First-principles data

With PET-MAD-S 1.6 (machine-learned potential), we obtain for Hg2MgZn3Se6 in P1 (P1 order with 43% unlike pairs) a total energy minus that of the P1 configuration in which 50% of pairs are unlike of -1.545 meV per atom.
Calculations on InGa3Al2P2As4 in P1, no. 1 with PET-OMAD-S (machine-learned potential) yield a total energy minus that of the P1 configuration in which 50% of pairs are unlike of 1.251 meV per atom.